When the reaction Si3H8(g) → Si2H5* + SiH3* (dissociative adsorption) at two bonded surface atoms (bare Si and bare Si) on otherwise H-terminated Si(110) (surface cell area 1.25 nm²) is calculated with HSE06-D3(BJ)//r2SCAN+rVV10 with a CCSD(T) cluster correction (remark: not checked against measurements), the adsorption energy of the reactant before it reacts (negative values mean binding) is -0.65 eV and the product energy referenced to the separated reactants is -2.71 eV.